Simulation summary

compound & case & functional & remark & result \\
\hline
amorphous SiO2 of ordinary density, built by bond switching & reaction Si-O + H2O → Si-OH + H-O of one molecule with one Si-O bond, at one 1.62 Å bond picked as typical, with the attacked Si bonded to 4 O, and the leaving O to 2 Si at an angle of 157° to the bond, in the product & r2SCAN+rVV10 & the glass is a bond-switching model & Bader charge on the attacked Si atom 3.27 e; Bader charge on the leaving O atom -1.46 e; net atomic charge of the molecule's O from Bader analysis -1.49 e; partial charge (Bader) on the transferred H 0.65 e \\
nitrogen incorporated in place of oxygen in the amorphous InGaZnO$_4$ network & host O site with Ga/Zn/In/In neighbours originally at 1.85/2.05/2.16/2.55 Å & HSE06 (relaxed in HSE06) & a learned potential made the glass; not checked against measurements, and a related check on crystals missed; one site in one model & reaction energy ΔE for V_O (charge 0) + ½N$_2$ → filled site (charge -1) with E$_F$ at the conduction band minimum (negative if favourable) -0.04 eV; reaction energy ΔE for V_O (charge +2) + ½N$_2$ → filled site (charge -1) with E$_F$ at the conduction band minimum (negative if favourable) -0.08 eV \\